Calculated properties

RPBE run on GaP in F-43m, in tension along [110], other stresses relaxed (remark: the same calculation in r2SCAN missed its lab check) finished: ideal tensile strength (first peak of the true stress) = 14.4 GPa
scalar-relativistic MP2 run on single gas-phase pair of neutral Ru and Hg atoms, lowest-energy state found, zero impact parameter, as a function of c.m. collision energy (remark: not checked against measurements) finished: distance of closest approach (at 1 eV) = 2.191 Å, distance of closest approach (at 3 eV) = 2.017 Å, distance of closest approach (at 10 eV) = 1.781 Å, distance of closest approach (at 30 eV) = 1.523 Å, distance of closest approach (at 100 eV) = 1.237 Å
harmonic transition-state theory on RPBE//rev-vdW-DF2 run on H-transfer step from adsorbed CH3N(CH2)NH2 to the Ni(111) surface, CH3N(CH2)NH2* → CH3N(CH)NH2* + H* finished: log10 of the forward rate constant in s⁻¹ (200 °C) = 6.9, log10 of the forward rate constant in s⁻¹ (300 °C) = 8.0, log10 of the forward rate constant in s⁻¹ (400 °C) = 8.7, log10 of the backward rate constant in s⁻¹ (300 °C, per site at unit coverages) = 4.2
r2SCAN+rVV10 run on otherwise clean Si(001)-2×1, reaction C3H7* → H* + C3H6(g) (β-hydride elimination; the group's β H atom goes to the Si atom that bore the alkyl) at the two atoms of one dimer (Si-C3H7 and Si-H), 2.36 nm² cell finished: length of the new H-Si bond in the product = 1.49 Å
a collision-limit estimate on PBE0-D3(BJ) run on the gas-phase reaction SiMe3(hmds) → SiMe3 + hmds, hmds: bis(trimethylsilyl)amido (remark: not checked against measurements) finished: log10 of an upper bound on the high-pressure rate constant in s⁻¹ (200 °C) = -25.9, log10 of an upper bound on the high-pressure rate constant in s⁻¹ (300 °C) = -17.6, log10 of an upper bound on the high-pressure rate constant in s⁻¹ (400 °C) = -11.7
HISS run on N on O's site in amorphous In-Ga oxide (In:Ga = 1:5), at an O site originally bonded to Ga at 1.83 Å, Ga at 1.85 Å, In at 2.13 Å (remark: a learned potential made the glass; not checked against measurements, and a related check on crystals missed; one site in one model) finished: transition level below conduction band (+1/-1) = 1.93 eV, transition level above valence band (+1/-1) = 2.34 eV
r2SCAN+rVV10//rev-vdW-DF2 run on the sublimation Al(C7H18N2)H3(s) → Al(C7H18N2)H3(g) (C7H18N2 has SMILES CN(C)CCCN(C)C), chain structure, space group Pbca, 8 formula units per primitive cell (remark: the same calculation in rev-vdW-DF2 missed its lab check on differences between like compounds) finished: static sublimation energy (no vibrations) = 131.4 kJ/mol, sublimation enthalpy at 298 K (estimated as the static energy minus 2RT) = 126.4 kJ/mol
ωB97M-V//ωB97X-D3(BJ) run on removal of one fluorine atom from an isolated CF3CF2CHF2 molecule to leave CHF2CFCF3, parent molecule: 1,1,1,2,2,3,3-heptafluoropropane (remark: not checked against measurements) finished: bond dissociation energy at 0 K = 4.98 eV